## NaAg3HfTe4 [P-43m]
MVS results
hole conductivity effective mass (directional harmonic mean): 0.543 m_0

## C3I3Sb3 [R-3c], at 3 GPa
rVV10 results
hole conductivity effective mass (directional harmonic mean): 0.760 m_0